Task: estimate the r²SCAN result for CsCl-type PdIn.
Answer: bulk resistivity at room temperature 10.3 uOhm cm

Q: What does r²SCAN give for Zr2NbMoN4 (space group Pmm2)?
A: The bulk resistivity at room temperature is 61.7 uOhm cm.

Task: estimate the PBEsol result for orthorhombic Ag1 Sc1 Zr2 (space group Pmm2).
Answer: bulk resistivity at room temperature 56.9 uOhm cm

Task: estimate the PBEsol result for orthorhombic Ru1 Ta5 (space group Cmmm).
Answer: bulk resistivity at room temperature 12.2 uOhm cm